Calculated properties

When a cubic GaN crystal with 10^16.5 magnesium atoms per cubic centimeter, grown at 1350 °C and anion share 1 in a hydrogen ambient of 10^0 bar and subsequently heat-treated at 900 °C is calculated with r²SCAN (remark: hydrogen from H2 or its compound with the anion, whichever gives it the lower chemical potential), the Fermi level position at 300 K is 0.211 eV.

We ran r²SCAN on ZnO, doped with 10^15 cm⁻³ Li, grown at 900 °C with anion share 0.9 and 10^−2 bar of hydrogen (remark: hydrogen from H2 or its compound with the anion, whichever gives it the lower chemical potential) and found that its Fermi level position at 300 K is 0.295 eV, its acceptor transition level relative to the VBM is 0.234 eV, its decimal logarithm of the solubility in atoms per cubic centimetre is 20.66 and its supersaturation (μ − μ_sat) is -1.80 eV.